DFT results

Cs$_2$CuVS$_4$ in Fddd / DFT-HSE06 / computed minimum direct energy gap 2.63 eV